crystal; symmetry; functional; cell volume per atom [A^3/atom]
ZrTiO4; Pmn21; rigid-ion Morse (force field); 19.3